DFT results

Formula, System, Method, Remark, Energy of the +1/-1 transition level relative to the valence-band edge of In0.5Ga0.5As [eV], (+1/-1) charge transition level below the CBM of In0.5Ga0.5As [eV], +1/-1 trap level above the valence band edge of amorphous Al2O3 [eV], "Thermodynamic transition level (+1/-1), energy below the conduction band minimum of amorphous Al2O3 [eV]", Energy of the 0/-1 transition level relative to the valence-band edge of In0.5Ga0.5As [eV], (0/-1) charge transition level below the CBM of In0.5Ga0.5As [eV]
Ga dangling bond backed by two As atoms and one O atom near the Al2O3 interface with the cation-terminated (001) face of In0.5Ga0.5As, "0.3 Å deep in In0.5Ga0.5As, measured from interface 2, its cation-terminated (001) bottom face adjoining Al2O3", HSE06, one site in one model; one charge is only metastable; its depth differs with its charge; this method failed its lab check on Si and SiC, 1.04, -0.52, 2.97, 2.47, 0.91, -0.39